Calculations on Mg<sub>2</sub>BeHg<sub>3</sub>Se<sub>3</sub>Te<sub>3</sub> in Cm, monoclinic with r2SCAN meta-GGA yield an average electron effective mass of 0.08 m₀.

Calculations on LuHTeSe in Pm with vdW-DF-cx yield a cell volume per atom of 25.3 Å³ per atom.

Calculations on VPtGa in F-43m, cubic (on the lattice of NbPtGa) with r2SCAN meta-GGA yield an average nearest-neighbor distance of 2.610 angstrom and a mean V-site bond distance (CN = 4) of 2.610 angstrom.

Calculations on cubic antiperovskite Na<sub>3</sub>SeH with WC yield a cell volume per atom of 18.4 Å³ per atom.

Calculations on ScZnAlO<sub>4</sub> in R3m, rhombohedral with HSE06 hybrid DFT yield a computed direct band gap of 5.066 eV.

Calculations on ordered PbS₀.₂₅Se₀.₂₅Te₀.₅ in R3m with GGA-PBEsol yield an average electron effective mass of 0.60 m₀.

Calculations on HgPb<sub>2</sub>Sn<sub>3</sub>Te<sub>6</sub> in C2/m, monoclinic with PET-OMat-S (machine-learned potential) yield a cell volume per atom of 33.2 Å³ per atom.

Calculations on LiNaGeF<sub>6</sub> in P312, trigonal with HSE06 hybrid DFT yield a computed direct band gap of 8.947 eV.

Calculations on orthorhombic stannous sulfide in Pnma, orthorhombic (+3% biaxial strain in the (001) plane, other dimensions held) with GGA-PBEsol (remark: without LO-TO splitting) yield a highest phonon wavenumber at q = 0 (without LO–TO splitting) of 277 cm-1.

Calculations on Sc2ZrPdPt2 in C2/c with WC (remark: doubtful: it includes the strain energy of another functional's geometry) yield an energy relative to the composition-weighted average of Sc<sub>2</sub>ZrPt<sub>3</sub> and Sc<sub>2</sub>ZrPd<sub>3</sub> in their Immm forms of -1.573 meV/atom.

Calculations on L12 TiIr<sub>3</sub> (at 2 GPa) with PET-OMAD-S (machine-learned potential) (remark: without LO-TO splitting) yield a highest phonon wavenumber at q = 0 (without LO–TO splitting) of 213 cm-1.

Calculations on ZnAl2ZrN4 in Pm with RPA@r2SCAN yield an enthalpy of formation of -1.18 eV per atom.